Simulation summary

r2SCAN+rVV10 run on trigonal Tl2SnAs2Se6 (space group #147) (remark: without LO-TO splitting) finished: highest phonon wavenumber at q = 0 (without LO–TO splitting) = 276 1/cm
DFT-r2SCAN run on tetragonal CaGaN (space group #129) finished: mass density = 4.32 g/cm^3, energy above the lowest-energy combination of other phases = -12 meV per atom, crystal binding energy relative to isolated atoms = 4.10 eV per atom, electronic DOS g(EF) = 0.14 per eV per atom [expt.: CaGaN (phase not stated): density = 4.29 g/cm³ (tetragonal)]
DFT-PBEsol run on SrBi2O4 (space group C2/m) finished: electron effective mass m* = 0.49 mₑ
r2SCAN+rVV10 run on triclinic SbCl2F (space group #2) finished: mass density = 3.63 g/cm^3, energy above the lowest-energy combination of other phases = 16 meV per atom, crystal binding energy relative to isolated atoms = 3.13 eV per atom